Computed values

Compound & Symmetry & Functional & Total energy with respect to the C2 structure [meV atom⁻¹] \\
\hline
stishovite (silica) & P4$_2$/mnm, no. 136 & DFT-PBE & 162.5 \\